When Si3H8 adsorbed at 4.0 PF3 nm⁻² precoverage on the Si-terminated tetragonal MoSi2(112) surface (A = 1.24 nm²) is calculated with rev-vdW-DF2 (remark: the surface itself rearranges; the layer rearranges into a lower form than its reference; an adsorbed state may be short-lived; the layer has a lower arrangement that the search missed; the search may have missed a lower arrangement of the layer), the longest Si-H bond length within the adsorbate is 1.55 Å and the Si-Si bond length within the adsorbate is 2.35 Å.